First-principles data

- O vacancy with 2 added F atoms near the amorphous Al₂O₃/amorphous InGaZnO₄ interface, 2.5 Å into the amorphous InGaZnO4 from interface 2: r2SCAN meta-GGA (remark: one site in one model; a nearby site is lower; a lower state of another sort isn't counted; a lower structure may be missing; not checked against measurements) E_bind(2 F) referenced to free atoms, positive for binding, at EF = EV of a-InGaZnO₄ 6.62 eV, EB (positive = exothermic binding) from 2 atomic F, midgap EF in a-InGaZnO₄ 8.13 eV
- B33 HfPt (Cmcm), axes a < c < b: r2SCAN + Boltzmann transport with electron-phonon scattering (remark: this method missed its lab check; the lattice has imaginary phonons at 295 K in one or more functionals) electrical resistivity due to phonon scattering at 295 K, current along a 13.4 μΩ-cm, b-axis phonon-limited resistivity at 295 K 27.5 μΩ-cm, electrical resistivity due to phonon scattering at 295 K, current along c 22.2 μΩ-cm, electron-phonon resistivity ρe-ph at 295 K (inverse of the orientationally averaged conductivity) 19.2 μΩ-cm, electron mean free path at 295 K, ρλ/ρph 8.79 nm
- Sr-substituted m-phase ZrO₂ (P21/c) with a Sr cation fraction of 9.38% and a compensating O-vacancy fraction of 4.69%, stress-free, one quasi-random Zr29Sr3O61 cell: r2SCAN+rVV10 (remark: not checked against measurements) ΔE vs. Pca2_1 -9.7 meV per formula unit
- amorphous InGaZnO₄ generated with a cooling rate of 3 K/ps, O atom (bonded to 2 In and 2 Zn at 1.97 to 2.22 Å), defect-free, quenched sample 1: r2SCAN meta-GGA (remark: such values missed their lab check; a learned potential made the glass) ¹⁷O quadrupolar coupling constant C_Q 3.90 MHz, quadrupole asymmetry parameter η 0.40